DFT results

formula & space group & method & total magnetic moment per atom [μ_B/atom] \\
\hline
Nb2Te & P4/nmm & r2SCAN+rVV10 & 0.0 \\
AcAgBi2 & P4/nmm & r2SCAN+rVV10 & 0.0 \\